Computed values

Q: What does ωB97X-D3(BJ) give for the gas-phase oxidative addition Ir(EtCp) + HBr → IrH(EtCp)Br?
A: The Hirshfeld charge q_Ir in reactant 1 is 0.04 e, the Br–H interatomic distance for the bond undergoing reaction in the second reactant is 1.42 Å, the Br–H Mayer bond order in the second reactant (reacting bond) is 0.99 and the Br Hirshfeld charge (reactant 2) is -0.10 e.

Q: What does ωB97X-D3(BJ) give for the gas-phase oxidative addition IrH(PF3)3 + SiH2Cl2 → IrH2(SiHCl2)(PF3)3?
A: The Hirshfeld charge q_Ir in reactant 1 is -0.23 e, the Si–H interatomic distance for the bond undergoing reaction in the second reactant is 1.47 Å, the Si–H Mayer bond order in the second reactant (reacting bond) is 0.94 and the Si Hirshfeld charge (reactant 2) is 0.35 e.

Q: What does ωB97X-D3(BJ) give for the gas-phase oxidative addition Ir(hfac)(CO)2 + HCl → IrH(hfac)Cl(CO)2 (hfac: hexafluoroacetylacetonate)?
A: The Hirshfeld charge q_Ir in reactant 1 is 0.10 e, the Cl–H interatomic distance for the bond undergoing reaction in the second reactant is 1.28 Å, the Cl–H Mayer bond order in the second reactant (reacting bond) is 0.99 and the Cl Hirshfeld charge (reactant 2) is -0.13 e.